At the PBEsol on HSE06 geometries level, the point defect Ir_Si in 4H-SiC (4H polytype, charge 0, spin 1/2, on the hexagonal site of Si, about Cs symmetry, nucleus: Si with 4 C at 1.88 to 1.90 Å, 3.1 Å from the atom with the most spin, mean of 2 alike) (remark: the isotropic part lacks core polarization) shows a ²⁹Si Fermi contact term of -11.9 MHz and a b(²⁹Si) (A∥ = a + 2b) of -0.79 MHz.
According to HSE06, the Ga_Si–Cr_i pair in Si (charge 0, spin 5/2, about C3v symmetry, nucleus: Si with 4 Si at 2.35 to 2.42 Å and 1 Cr at 2.76 Å, 2.76 Å from the atom with the most spin, mean of 3 alike) (remark: the isotropic part lacks core polarization) has a ²⁹Si Fermi contact term of 1.68 MHz and a b(²⁹Si) (A∥ = a + 2b) of -1.35 MHz.